DFT results

Crystal  Symmetry  Method  Formation energy from the elements [eV per atom]  experimental value
Th7Ni3  P63mc  DFT-r2SCAN  -0.26  -
Bi$_4$Ti$_3$O$_{12}$  Aea2  DFT-r2SCAN  -2.29  -
C15 ZrV$_2$  Fd-3m  DFT-r2SCAN  0.06  -
HP-Bi2O3  P31c  DFT-r2SCAN  -1.25  Bi2O3 (P21/c): formation enthalpy -573.9 kJ/mol
Sb$_2$TeBr  R-3m  r2SCAN+rVV10  -0.27  -
Li$_2$ZnSnS$_4$  Pc  DFT-r2SCAN  -1.05  -
In$_2$(CN$_2$)$_3$  R-3c  DFT-r2SCAN  -0.04  -
RbTl3(TeO3)2  P321  DFT-HSE06  -0.96  -